First-principles data

According to HSE06, double perovskite LiLa2RuO6 (-1.2% isotropic strain within the (001) plane) has a net magnetic moment μ of 0.30 μB per atom.

According to PBEsol, RuCo5Cu2 [Immm, #71] (+3% shear deformation between [001] and [100]) has a net magnetic moment μ of 1.03 μB per atom.